DFT results

Task: estimate the r²SCAN result for tetragonal MgNiPt4Ga2 (P4/mmm, No. 123).
Answer: cell volume per atom 14.2 Å^3/atom

Task: estimate the r²SCAN result for cubic PdIn5S8 (F-43m, No. 216).
Answer: cell volume per atom 22.5 Å^3/atom